substitutional Ir at the Co site 0.1 Å below the Co/Si-terminated CoSi(100) surface by rev-vdW-DF2 => Δz of Ir from the topmost clean-surface atoms (positive outward) 0.09 Å, Ir displacement from the ideal lattice site 0.15 Å, nearest Ir–Si separation 2.38 Å, nearest Ir–Co separation 2.74 Å, Bader charge of the iridium atom -1.41 e, maximal displacement magnitude among host atoms 0.10 Å